DFT results

compound  space group  functional  θ_D from elastic constants [K]
Ga3Al3AsP5  P1  GFN1-xTB (tight binding)  390.7
InGaSb2  #166  PBEsol  172.1